First-principles data

With r2SCAN, we obtain for Al3BiSb2O6 (C2/m) a cell volume per atom of 13.1 Å³/atom.

Calculations on La3SnO (Pm-3m) with WC yield a cell volume per atom of 25.0 Å³/atom.

With LDA, we obtain for Si7C5 (P31m) a cell volume per atom of 11.4 Å³/atom.

With PBEsol, we obtain for Hf2TiVN2 (Pm) a cell volume per atom of 13.0 Å³/atom.

With r2SCAN, we obtain for Ta3VGa4 (Cm) a cell volume per atom of 15.7 Å³/atom.

Calculations on TaAu (P4/nmm) (superlattice with a 2 + 2 repeat) with MACE-MPA-0 (machine-learned potential) yield a cell volume per atom of 17.6 Å³/atom.

Calculations on CaMgW2O8 (I-4) with r2SCAN yield a cell volume per atom of 12.0 Å³/atom.

With r²SCAN+D3(BJ), we obtain for Hf3SSe5 (R3) a cell volume per atom of 24.8 Å³/atom.

With PBEsol, we obtain for ordered Ba0.5Ca0.5S (R-3m) a cell volume per atom of 26.8 Å³/atom.

Calculations on Pt3Li2 (P-3m1) with LDA yield a cell volume per atom of 13.6 Å³/atom.

With MACE-MPA-0 (machine-learned potential), we obtain for BaNiRhP2 (I-4m2) a cell volume per atom of 19.7 Å³/atom.

Calculations on Be2CdSSe2 (Cmc21) with r2SCAN yield a cell volume per atom of 19.4 Å³/atom.